DFT results

[optB88-vdW] InGaSb2Se2Te4 (Pm) (remark: doubtful: it includes the strain energy of another functional's geometry): enthalpy of mixing ΔH_mix from the R3m end members InSbSeTe₂ and GaSbSeTe₂ = 13.11 meV per atom